PBEsol predicts that PdPb (space group Cmcm) has a bulk elastic modulus of 99 GPa.